Relaxed structures from a DFT study of an O vacancy near the interface of SiO2 on Si(001) (model 3)

They can include metastable forms and reference structures, such as a clean host or a free molecule. Learned potentials proposed many of the starting structures, and made any amorphous part.

A reaction's end (H9NO68Si133), relaxed in r2SCAN:
211
Lattice="10.8886 0 0 0 10.8886 0 0.5359 0.1607 30.0152" pbc="T T T"
O 2.821 8.188 0.141
O 8.33 2.699 0.241
Si 4.422 4.094 0.647
Si 1.668 7.095 0.599
Si 3.942 9.31 0.617
Si 1.3 1.293 0.727
Si 9.156 9.094 0.745
Si 7.263 1.555 0.776
Si 9.444 3.771 0.826
Si 7.466 7.374 0.766
Si 2.832 5.405 1.843
Si 5.588 8.207 1.937
Si 2.844 0.03 1.968
Si 8.337 5.515 1.967
Si 0.106 8.2 1.969
Si 5.694 2.761 2.068
Si 8.315 10.839 2.097
Si 0.054 2.622 2.179
Si 4.238 1.379 3.334
Si 1.501 4.087 3.324
Si 4.233 6.76 3.258
Si 1.469 9.563 3.347
Si 6.999 4.161 3.404
Si 9.727 6.786 3.379
Si 6.851 9.562 3.407
Si 9.642 1.264 3.519
Si 2.864 8.148 4.636
Si 2.866 2.736 4.695
Si 0.175 5.43 4.741
Si 5.568 5.467 4.722
Si 8.289 8.164 4.691
Si 5.543 0.035 4.768
Si 8.305 2.733 4.764
Si 0.156 10.844 4.817
Si 1.512 1.373 6.093
Si 6.924 1.39 6.114
Si 4.218 4.095 6.078
Si 9.693 4.071 6.102
Si 1.532 6.811 6.071
Si 6.938 6.821 6.083
Si 4.184 9.512 6.065
Si 9.638 9.494 6.112
Si 8.306 5.439 7.427
Si 0.138 8.141 7.436
Si 5.568 8.182 7.441
Si 2.846 10.879 7.44
Si 0.148 2.712 7.47
Si 5.569 2.746 7.456
Si 2.873 5.454 7.456
Si 8.292 10.896 7.458
Si 4.205 1.369 8.783
Si 9.658 1.359 8.837
Si 1.513 4.074 8.813
Si 6.949 4.094 8.811
Si 4.23 6.821 8.832
Si 9.674 6.779 8.793
Si 1.477 9.521 8.8
Si 6.914 9.547 8.815
Si 8.294 8.146 10.118
Si 2.872 2.711 10.174
Si 8.291 2.736 10.194
Si 11.031 5.421 10.159
Si 5.606 5.452 10.181
Si 2.843 8.188 10.18
Si 5.544 10.931 10.16
Si 11.019 10.866 10.181
Si 1.518 1.332 11.528
Si 6.878 1.4 11.544
Si 4.245 4.08 11.529
Si 1.502 6.773 11.519
Si 6.975 6.814 11.541
Si 9.629 9.482 11.496
Si 4.179 9.6 11.536
Si 9.679 4.091 11.551
Si 10.969 8.087 12.846
Si 5.575 8.224 12.802
Si 8.215 10.838 12.798
Si 11.056 2.695 12.852
Si 2.913 5.447 12.88
Si 8.345 5.467 12.943
Si 5.556 2.771 12.984
Si 2.83 10.91 12.993
Si 9.606 1.291 14.065
Si 1.555 4.048 14.204
Si 4.274 6.9 14.188
Si 1.439 9.38 14.197
Si 6.875 9.532 14.239
Si 6.966 4.163 14.327
Si 4.184 1.435 14.401
Si 9.697 6.801 14.377
Si 10.874 10.729 15.413
Si 8.349 2.657 15.491
Si 11.154 5.367 15.621
Si 5.768 5.771 15.622
Si 2.767 8.023 15.594
Si 8.264 8.234 15.637
Si 5.541 10.884 15.66
Si 3.052 3.057 15.764
O 1.083 0.846 16.117
Si 10.081 3.611 16.734
Si 4.086 4.856 16.831
Si 7.179 1.195 16.888
Si 3.96 9.583 16.854
Si 9.334 9.827 16.937
Si 1.898 6.285 17.09
Si 0.81 1.99 17.219
O 2.317 2.631 17.248
Si 6.911 7.157 17.221
O 8.278 0.099 17.463
H 3.063 10.512 17.6
O 1.054 7.408 18.042
O 6.552 2.125 18.086
H 9.675 3.971 18.114
O 4.837 4.223 18.192
O 9.875 9.063 18.293
Si 5.354 8.533 18.351
H 2.045 4.134 18.539
O 0.334 1.259 18.585
N 1.667 5.069 18.698
Si 6.165 3.523 18.811
O 7.469 4.509 18.843
O 9.597 6.434 18.883
Si 10.61 7.736 18.878
H 0.695 4.976 18.993
Si 7.994 6.051 19.076
O 5.975 9.79 19.239
H 2.161 5.471 19.492
O 4.721 7.494 19.486
Si 10.905 1.202 20.16
O 5.768 3.17 20.329
O 11.066 8.09 20.399
O 9.311 1.11 20.493
O 7.772 6.321 20.686
Si 5.637 10.366 20.718
O 0.698 10.735 20.745
O 4.688 0.783 20.753
O 0.628 2.557 20.789
O 3.224 2.914 21.043
Si 4.551 7.627 21.098
Si 4.719 2.335 21.216
O 3.041 7.137 21.447
Si 10.943 9.378 21.368
O 7.03 10.808 21.392
O 4.857 9.171 21.511
Si 8.594 0.17 21.619
O 1.566 4.881 21.57
O 9.36 9.633 21.626
Si 1.774 3.25 21.685
O 5.551 6.672 21.924
Si 7.049 6.106 22.129
Si 2.372 6.016 22.407
O 7.014 4.548 22.598
O 5.249 2.518 22.737
O 0.81 9.099 22.76
O 8.785 0.876 23.052
O 3.552 5.205 23.149
O 1.586 2.69 23.178
O 7.743 6.952 23.33
O 1.442 6.687 23.529
Si 6.256 3.483 23.569
H 2.043 3.112 23.915
Si 0.696 8.05 23.979
O 10.056 7.687 24.256
O 7.275 2.54 24.39
Si 8.129 1.171 24.49
O 5.412 4.317 24.675
Si 3.991 5.07 24.692
Si 8.599 7.193 24.684
O 7.196 10.792 24.927
O 2.808 4.158 25.337
O 1.354 8.67 25.296
O 4.102 6.528 25.359
O 9.356 1.406 25.516
O 8.713 5.79 25.503
O 7.978 8.352 25.641
O 5.458 8.807 25.737
Si 6.905 9.538 25.924
H 2.884 10.594 25.894
O 0.783 2.677 26.168
Si 4.569 7.639 26.445
Si 2.174 9.442 26.457
Si 10.177 2.216 26.641
Si 2.063 3.544 26.638
O 9.366 3.588 26.966
Si 8.979 5.168 26.978
O 3.256 8.368 27.054
O 3.134 2.586 27.371
O 5.29 4.146 27.429
O 6.958 10.159 27.426
O 1.657 4.774 27.591
O 5.425 6.827 27.566
O 1.137 9.967 27.584
O 5.41 1.433 27.729
O 10.203 6.009 27.663
O 7.62 5.337 27.829
O 10.367 1.18 27.878
Si 4.595 2.797 28.028
Si 6.04 5.428 28.117
Si 6.174 0.211 28.49
Si 0.588 5.518 28.549
Si 11.041 10.766 28.589
O 9.935 9.733 29.182
O 1.377 6.721 29.285
H 7.719 7.295 29.347
O 5.104 10.176 29.286
O 7.227 0.905 29.491
O 4.455 3.08 29.616
O 10.91 4.436 29.597
H 2.361 2.392 29.747
O 5.792 5.332 29.721
O 0.957 0.348 29.904

A reaction's end (H9NO68Si133), relaxed in r2SCAN:
211
Lattice="10.8886 0 0 0 10.8886 0 0.5359 0.1607 30.0152" pbc="T T T"
O 2.815 8.219 0.127
O 8.324 2.73 0.227
Si 4.425 4.112 0.644
Si 1.661 7.127 0.586
Si 3.938 9.338 0.605
Si 1.306 1.322 0.709
Si 9.162 9.123 0.737
Si 7.264 1.583 0.768
Si 9.438 3.802 0.812
Si 7.467 7.408 0.753
Si 2.827 5.431 1.823
Si 5.587 8.239 1.921
Si 2.848 0.065 1.956
Si 8.335 5.549 1.953
Si 0.109 8.235 1.964
Si 5.7 2.79 2.066
Si 8.32 10.87 2.086
Si 0.05 2.649 2.158
Si 4.229 6.792 3.239
Si 4.239 1.413 3.324
Si 1.495 4.118 3.303
Si 1.47 9.604 3.336
Si 7 4.199 3.394
Si 9.725 6.821 3.365
Si 6.85 9.596 3.39
Si 9.641 1.3 3.507
Si 2.866 8.185 4.618
Si 2.865 2.775 4.676
Si 0.175 5.466 4.722
Si 5.566 5.507 4.707
Si 8.289 8.202 4.674
Si 5.546 0.071 4.753
Si 8.307 2.773 4.75
Si 0.158 10.886 4.805
Si 1.531 6.851 6.048
Si 4.186 9.552 6.047
Si 1.514 1.419 6.08
Si 6.924 1.429 6.096
Si 4.213 4.135 6.059
Si 9.693 4.114 6.085
Si 6.937 6.863 6.066
Si 9.638 9.535 6.094
Si 8.295 0.051 7.438
Si 5.568 2.789 7.433
Si 2.87 5.5 7.436
Si 8.307 5.482 7.408
Si 0.139 8.183 7.414
Si 5.57 8.227 7.424
Si 2.85 10.923 7.421
Si 0.151 2.763 7.454
Si 4.207 1.416 8.763
Si 9.663 1.406 8.81
Si 1.507 4.135 8.802
Si 6.948 4.137 8.784
Si 9.674 6.827 8.773
Si 4.227 6.866 8.807
Si 1.478 9.565 8.775
Si 6.917 9.593 8.797
Si 5.552 0.092 10.14
Si 2.872 2.766 10.146
Si 5.604 5.499 10.149
Si 8.3 8.194 10.099
Si 8.295 2.782 10.163
Si 11.026 5.486 10.156
Si 2.845 8.236 10.157
Si 11.024 10.915 10.152
Si 1.519 1.389 11.494
Si 6.894 1.447 11.52
Si 4.245 4.134 11.499
Si 9.663 4.141 11.528
Si 1.498 6.849 11.517
Si 6.972 6.856 11.509
Si 9.632 9.54 11.471
Si 4.185 9.646 11.507
Si 11.039 2.737 12.812
Si 5.589 8.275 12.771
Si 8.227 10.885 12.784
Si 5.572 2.828 12.939
Si 2.905 5.495 12.852
Si 8.319 5.508 12.924
Si 10.976 8.187 12.851
Si 2.85 0.09 12.951
Si 9.611 1.342 14.052
Si 4.285 6.945 14.145
Si 1.545 4.077 14.152
Si 1.417 9.546 14.199
Si 6.889 9.57 14.222
Si 4.227 1.481 14.347
Si 6.939 4.205 14.328
Si 9.674 6.864 14.32
Si 8.352 2.698 15.468
Si 11.124 5.423 15.524
Si 2.834 8.204 15.493
Si 10.896 10.897 15.497
Si 5.719 5.814 15.633
Si 8.261 8.263 15.629
Si 5.583 10.943 15.642
Si 3.044 3.055 15.685
O 0.947 1.057 16.288
Si 10.057 3.695 16.692
Si 4.021 4.847 16.807
Si 1.939 6.473 16.8
Si 7.241 1.202 16.903
Si 4.008 9.673 16.868
Si 9.394 9.816 16.923
O 2.461 2.607 17.177
Si 6.899 7.176 17.21
Si 0.858 2.263 17.454
O 8.317 10.961 17.485
H 3.071 10.594 17.57
H 9.493 4.167 17.965
O 6.567 2.126 18.085
O 4.792 4.205 18.141
O 1.14 7.042 18.157
O 10.067 8.947 18.167
H 1.195 4.749 18.403
Si 5.344 8.528 18.359
O 0.345 1.323 18.707
Si 6.106 3.512 18.797
N 1.139 3.849 18.864
O 7.386 4.522 18.877
O 9.553 6.39 18.857
Si 10.665 7.591 18.855
Si 7.953 6.051 19.072
H 2.048 3.699 19.297
O 5.998 9.734 19.287
O 4.66 7.476 19.448
H 0.448 3.955 19.597
Si 10.881 1.095 20.248
O 5.659 3.145 20.296
O 11.073 7.967 20.377
O 9.273 0.958 20.514
O 7.764 6.349 20.681
O 0.679 10.589 20.716
O 4.713 0.718 20.782
Si 5.624 10.278 20.771
O 0.545 2.341 21.119
O 3.154 2.764 21.091
Si 4.479 7.555 21.065
Si 4.687 2.272 21.228
O 2.988 7.023 21.425
Si 10.937 9.243 21.357
O 4.774 9.096 21.507
O 7.01 10.659 21.497
O 9.353 9.486 21.636
O 1.521 4.715 21.688
Si 8.585 10.912 21.66
Si 1.76 3.095 21.865
O 5.51 6.613 21.868
Si 7.018 6.095 22.105
Si 2.353 5.907 22.415
O 7.013 4.528 22.549
O 5.254 2.493 22.729
O 0.819 8.982 22.744
O 8.833 0.745 23.077
O 3.576 5.146 23.148
O 7.667 6.938 23.335
O 1.742 2.569 23.377
Si 6.279 3.461 23.535
O 1.452 6.594 23.558
Si 0.68 7.952 23.976
H 2.198 3.075 24.06
O 10.03 7.593 24.204
O 7.332 2.52 24.313
Si 8.166 1.146 24.483
O 5.454 4.286 24.664
Si 4.038 5.055 24.686
Si 8.563 7.167 24.667
O 7.203 10.809 24.962
O 4.167 6.527 25.32
O 1.288 8.589 25.312
O 2.857 4.174 25.377
O 9.391 1.419 25.502
O 8.659 5.771 25.501
O 7.991 8.355 25.624
O 5.47 8.822 25.745
H 2.839 10.531 25.796
Si 6.921 9.539 25.935
O 0.794 2.725 26.197
Si 4.583 7.638 26.426
Si 2.146 9.399 26.418
Si 10.19 2.233 26.64
Si 2.086 3.569 26.668
O 9.35 3.586 26.968
Si 8.971 5.167 26.973
O 3.248 8.343 27.014
O 3.144 2.592 27.394
O 5.305 4.155 27.429
O 6.978 10.149 27.444
O 1.694 4.807 27.617
O 10.215 6.012 27.618
O 5.431 6.835 27.56
O 1.145 9.965 27.56
O 5.432 1.444 27.712
O 10.381 1.188 27.869
O 7.632 5.349 27.855
Si 4.615 2.802 28.028
Si 6.048 5.44 28.119
Si 6.186 0.221 28.484
Si 0.589 5.548 28.536
Si 11.063 10.774 28.571
O 9.953 9.751 29.174
O 1.351 6.766 29.278
H 7.721 7.331 29.333
O 5.099 10.201 29.273
O 7.228 0.921 29.492
O 4.485 3.08 29.618
O 10.898 4.472 29.582
H 2.364 2.438 29.744
O 5.788 5.354 29.721
O 0.993 0.363 29.875

A reaction's end (H9NO68Si133), relaxed in r2SCAN:
211
Lattice="10.8886 0 0 0 10.8886 0 0.5359 0.1607 30.0152" pbc="T T T"
O 2.838 8.178 0.142
O 8.345 2.692 0.233
Si 4.424 4.098 0.622
Si 1.684 7.087 0.598
Si 3.957 9.301 0.619
Si 1.311 1.27 0.706
Si 9.164 9.086 0.736
Si 7.272 1.551 0.761
Si 9.46 3.76 0.823
Si 7.477 7.364 0.757
Si 2.844 5.397 1.84
Si 5.602 8.195 1.934
Si 2.855 0.021 1.962
Si 5.7 2.759 2.044
Si 8.351 5.506 1.956
Si 0.116 8.194 1.959
Si 8.322 10.831 2.086
Si 0.069 2.601 2.167
Si 4.253 1.374 3.32
Si 1.514 4.071 3.314
Si 4.248 6.747 3.255
Si 1.481 9.552 3.339
Si 7.011 4.149 3.387
Si 9.74 6.777 3.368
Si 6.866 9.552 3.402
Si 9.655 1.25 3.51
Si 2.878 8.137 4.628
Si 2.883 2.726 4.687
Si 8.317 2.723 4.75
Si 0.188 5.42 4.728
Si 5.587 5.452 4.712
Si 8.305 8.154 4.684
Si 5.556 0.028 4.757
Si 0.17 10.831 4.809
Si 1.53 1.361 6.084
Si 6.94 1.379 6.103
Si 4.24 4.081 6.07
Si 9.707 4.06 6.089
Si 1.545 6.8 6.06
Si 6.956 6.807 6.073
Si 4.199 9.503 6.054
Si 9.656 9.481 6.107
Si 2.893 5.445 7.439
Si 8.324 5.425 7.42
Si 0.157 8.131 7.434
Si 5.584 8.169 7.425
Si 2.863 10.868 7.435
Si 8.31 10.887 7.446
Si 0.166 2.702 7.456
Si 5.587 2.73 7.454
Si 4.228 1.346 8.783
Si 9.676 1.35 8.823
Si 1.545 4.058 8.792
Si 6.967 4.082 8.806
Si 4.238 6.817 8.819
Si 9.698 6.761 8.787
Si 1.493 9.516 8.801
Si 6.934 9.53 8.797
Si 0.187 5.405 10.139
Si 8.314 8.135 10.102
Si 2.893 2.694 10.165
Si 8.316 2.722 10.186
Si 5.608 5.443 10.16
Si 2.865 8.188 10.182
Si 5.568 10.897 10.157
Si 11.034 10.868 10.18
Si 1.537 1.331 11.535
Si 6.903 1.371 11.527
Si 4.261 4.065 11.519
Si 9.73 4.073 11.525
Si 1.532 6.761 11.513
Si 6.971 6.811 11.506
Si 9.644 9.475 11.484
Si 4.203 9.585 11.561
Si 8.366 5.459 12.847
Si 10.992 8.082 12.826
Si 5.592 8.191 12.831
Si 8.231 10.816 12.8
Si 5.584 2.744 12.949
Si 11.086 2.691 12.88
Si 2.938 5.433 12.882
Si 2.86 10.928 13.01
Si 9.651 1.238 14.067
Si 1.579 4.075 14.243
Si 7.06 4.106 14.219
Si 4.368 6.785 14.224
Si 1.475 9.361 14.186
Si 9.633 6.824 14.296
Si 6.876 9.533 14.254
Si 4.189 1.499 14.423
Si 10.923 10.695 15.443
Si 8.389 2.626 15.454
Si 11.016 5.377 15.54
Si 5.906 5.601 15.604
Si 2.882 8.037 15.555
Si 8.263 8.229 15.656
Si 5.531 10.905 15.659
Si 3.096 3.156 15.849
O 1.114 0.87 16.088
Si 10.079 3.607 16.742
Si 7.191 1.201 16.865
Si 1.576 6.595 16.898
Si 4.001 9.578 16.893
Si 4.249 4.936 17.035
Si 9.341 9.823 16.963
Si 0.827 1.997 17.209
H 4.341 6.484 17.234
Si 6.929 7.093 17.222
O 2.317 2.66 17.279
O 8.289 0.112 17.426
H 3.054 10.478 17.61
N 2.526 5.383 17.893
O 6.617 2.11 18.097
H 9.677 3.997 18.108
O 0.895 7.507 18.06
H 1.985 4.556 18.151
O 4.967 4.223 18.333
Si 5.386 8.476 18.37
O 9.75 9.103 18.389
O 11.198 1.199 18.525
H 2.81 5.847 18.76
Si 6.281 3.474 18.896
O 7.579 4.457 18.935
O 9.562 6.461 18.99
Si 10.497 7.793 18.984
Si 7.979 6.033 19.132
O 5.99 9.769 19.235
O 4.775 7.489 19.561
Si 10.941 1.241 20.116
O 5.899 3.067 20.399
O 9.358 1.194 20.499
O 11.041 8.159 20.463
O 0.714 2.618 20.619
O 7.693 6.336 20.722
Si 5.679 10.375 20.708
O 4.681 0.757 20.763
O 0.731 10.796 20.757
O 3.299 2.947 21.011
Si 4.756 2.306 21.238
Si 4.589 7.661 21.166
O 1.648 4.968 21.335
O 7.07 10.885 21.327
Si 10.965 9.466 21.42
Si 1.819 3.344 21.539
O 3.05 7.27 21.491
Si 8.614 0.275 21.623
O 4.967 9.187 21.566
O 9.392 9.748 21.696
O 5.513 6.657 22.022
Si 7.018 6.095 22.181
Si 2.338 6.069 22.308
O 7.002 4.533 22.636
O 5.235 2.492 22.778
O 0.838 9.173 22.805
O 8.726 1.015 23.046
O 1.513 2.851 23.041
O 3.464 5.235 23.112
O 1.317 6.669 23.396
O 7.736 6.945 23.359
Si 6.217 3.486 23.607
H 1.977 3.237 23.793
Si 0.682 8.048 23.954
O 10.029 7.763 24.248
Si 8.092 1.208 24.511
O 7.207 2.564 24.491
Si 3.922 5.111 24.648
O 5.345 4.364 24.652
Si 8.603 7.207 24.699
O 7.2 10.786 24.906
O 2.756 4.185 25.301
O 4.037 6.566 25.327
O 1.391 8.553 25.296
O 9.329 1.414 25.532
O 8.763 5.803 25.508
O 7.965 8.346 25.667
O 5.45 8.812 25.709
H 2.831 10.568 25.825
Si 6.895 9.54 25.911
O 0.774 2.665 26.15
Si 4.555 7.648 26.419
Si 2.16 9.412 26.43
Si 10.172 2.218 26.645
Si 2.049 3.545 26.607
O 9.379 3.598 26.982
Si 8.994 5.177 26.985
O 3.273 8.396 27.069
O 3.137 2.596 27.328
O 5.308 4.133 27.407
O 6.946 10.165 27.411
O 5.416 6.814 27.519
O 1.106 9.948 27.538
O 1.647 4.766 27.575
O 5.393 1.426 27.727
O 10.203 6.017 27.695
O 7.62 5.349 27.811
O 10.371 1.18 27.88
Si 4.589 2.799 28.004
Si 6.038 5.426 28.087
Si 6.172 0.212 28.483
Si 0.6 5.511 28.552
Si 11.043 10.753 28.569
O 9.936 9.727 29.173
O 1.402 6.709 29.281
H 7.724 7.289 29.339
O 5.119 10.172 29.292
O 7.235 0.91 29.471
O 4.438 3.093 29.591
O 10.938 4.426 29.605
H 2.368 2.373 29.728
O 5.784 5.339 29.693
O 0.986 0.317 29.875

A reaction's end (H9NO68Si133), relaxed in HSE06:
211
Lattice="10.8886 0 0 0 10.8886 0 0.5359 0.1607 30.0152" pbc="T T T"
O 2.806 8.201 0.18
O 8.302 2.721 0.275
Si 1.657 7.105 0.633
Si 1.29 1.294 0.736
Si 4.408 4.119 0.656
Si 3.923 9.323 0.656
Si 7.24 1.573 0.801
Si 7.455 7.396 0.804
Si 9.149 9.118 0.773
Si 9.421 3.785 0.857
Si 2.824 5.424 1.871
Si 2.818 0.038 2
Si 8.316 5.531 1.998
Si 0.088 8.214 1.994
Si 5.572 8.223 1.968
Si 5.666 2.779 2.085
Si 8.294 10.858 2.121
Si 10.921 2.621 2.189
Si 1.478 4.098 3.333
Si 4.213 6.781 3.286
Si 4.211 1.4 3.354
Si 6.968 4.181 3.423
Si 9.704 6.806 3.4
Si 1.442 9.58 3.374
Si 6.83 9.584 3.43
Si 9.617 1.285 3.542
Si 2.839 2.757 4.711
Si 0.153 5.446 4.75
Si 5.542 5.488 4.744
Si 2.839 8.169 4.656
Si 8.265 8.184 4.707
Si 5.519 0.059 4.784
Si 8.277 2.756 4.778
Si 0.129 10.864 4.836
Si 1.484 1.397 6.109
Si 6.896 1.415 6.128
Si 4.185 4.119 6.093
Si 9.664 4.097 6.112
Si 1.501 6.834 6.079
Si 6.911 6.846 6.099
Si 4.157 9.539 6.079
Si 9.61 9.517 6.125
Si 8.278 5.463 7.439
Si 10.998 8.165 7.444
Si 11.005 2.738 7.478
Si 5.539 2.773 7.464
Si 2.836 5.483 7.463
Si 5.537 8.208 7.45
Si 2.819 10.907 7.453
Si 8.265 10.92 7.465
Si 4.174 1.403 8.792
Si 9.625 1.386 8.84
Si 1.472 4.111 8.818
Si 6.916 4.12 8.818
Si 4.19 6.85 8.833
Si 9.64 6.812 8.799
Si 1.446 9.547 8.804
Si 6.883 9.577 8.819
Si 8.257 8.176 10.122
Si 5.521 0.078 10.16
Si 2.842 2.759 10.171
Si 8.251 2.752 10.197
Si 5.562 5.48 10.175
Si 10.985 5.452 10.166
Si 2.811 8.219 10.185
Si 10.992 10.901 10.178
Si 1.49 1.383 11.513
Si 4.216 4.113 11.541
Si 9.619 4.119 11.547
Si 1.467 6.799 11.516
Si 6.921 6.842 11.529
Si 9.591 9.526 11.485
Si 4.159 9.639 11.526
Si 6.839 1.429 11.566
Si 11.016 2.737 12.833
Si 10.925 8.124 12.815
Si 5.547 8.265 12.799
Si 8.185 10.868 12.813
Si 2.879 5.482 12.884
Si 8.236 5.459 12.928
Si 2.841 0.104 12.962
Si 5.519 2.804 13.01
Si 9.558 1.364 14.059
Si 1.408 9.493 14.086
Si 1.512 4.078 14.19
Si 4.235 6.953 14.181
Si 9.596 6.815 14.275
Si 6.839 9.561 14.258
Si 6.868 4.2 14.403
Si 4.163 1.487 14.455
Si 10.854 10.785 15.333
Si 8.316 2.694 15.537
Si 11.06 5.443 15.495
Si 2.752 8.21 15.486
Si 8.199 8.177 15.604
Si 5.597 5.799 15.708
Si 5.562 10.939 15.716
Si 2.962 3.098 15.811
O 1.012 0.859 16.152
Si 10.081 3.696 16.701
Si 1.897 6.429 16.729
Si 9.432 9.688 16.812
Si 3.985 9.613 16.885
Si 7.322 1.102 16.975
Si 4.004 4.772 17.017
Si 0.741 2.034 17.224
Si 6.901 7.095 17.245
O 2.252 2.635 17.282
O 8.401 10.829 17.417
O 5.321 3.847 17.684
H 3.103 10.52 17.672
O 10.171 8.877 18.037
H 9.715 4.088 18.074
O 1.185 6.951 18.176
O 6.934 1.895 18.358
Si 5.384 8.508 18.361
O 11.101 1.327 18.578
Si 6.386 3.364 18.764
N 3.409 4.969 18.846
Si 10.734 7.576 18.832
H 2.412 5.141 18.942
O 9.593 6.413 18.919
O 7.61 4.425 18.964
Si 8.023 6 19.111
H 3.867 5.813 19.203
O 6.008 9.759 19.246
H 3.655 4.185 19.446
O 4.746 7.492 19.535
Si 10.868 1.234 20.158
O 5.625 3.245 20.191
O 11.137 8.098 20.316
O 9.293 1.145 20.556
O 4.716 0.796 20.673
O 7.744 6.347 20.696
Si 5.659 10.378 20.7
O 0.678 10.752 20.683
O 0.614 2.567 20.795
O 3.201 2.884 21.042
Si 4.566 7.674 21.15
Si 4.712 2.335 21.153
Si 10.947 9.376 21.28
O 7.031 10.814 21.405
O 1.602 4.91 21.476
O 3.06 7.188 21.479
O 4.856 9.221 21.518
O 9.355 9.604 21.514
Si 8.6 0.141 21.629
Si 1.752 3.284 21.663
O 5.563 6.729 21.983
Si 7.057 6.135 22.148
Si 2.35 6.04 22.37
O 5.288 2.515 22.647
O 6.996 4.572 22.591
O 0.775 9.11 22.695
O 8.804 0.753 23.1
O 3.505 5.221 23.144
O 1.55 2.782 23.172
O 7.776 6.954 23.346
Si 6.251 3.475 23.529
O 1.377 6.696 23.463
H 1.993 3.218 23.906
Si 0.684 8.083 23.93
O 7.281 2.524 24.318
O 10.055 7.755 24.292
Si 8.122 1.155 24.497
O 5.362 4.259 24.633
Si 3.971 5.066 24.675
Si 8.61 7.224 24.708
O 7.165 10.817 24.982
O 1.403 8.717 25.208
O 2.776 4.193 25.346
O 4.137 6.518 25.34
O 9.335 1.441 25.522
O 8.741 5.826 25.528
O 7.956 8.373 25.654
O 5.441 8.813 25.762
H 2.895 10.613 25.944
Si 6.881 9.549 25.958
O 0.772 2.694 26.181
Si 4.553 7.63 26.443
Si 2.161 9.442 26.436
Si 10.166 2.233 26.649
Si 2.048 3.563 26.649
O 9.363 3.609 26.98
Si 8.982 5.189 26.999
O 3.22 8.34 27.025
O 3.132 2.615 27.368
O 5.309 4.144 27.436
O 1.084 9.935 27.541
O 6.923 10.16 27.464
O 1.636 4.776 27.618
O 5.396 6.822 27.574
O 10.197 6.021 27.7
O 5.384 1.44 27.765
O 7.612 5.366 27.829
O 10.358 1.177 27.866
Si 4.585 2.815 28.04
Si 6.034 5.436 28.125
Si 6.151 0.223 28.526
Si 0.579 5.523 28.584
Si 11.039 10.764 28.574
O 9.938 9.756 29.213
O 1.376 6.716 29.322
O 5.087 10.196 29.333
H 7.709 7.31 29.387
O 7.205 0.923 29.518
O 4.427 3.121 29.619
O 10.89 4.454 29.634
O 5.787 5.343 29.727
H 2.383 2.418 29.803
O 1.002 0.36 29.85
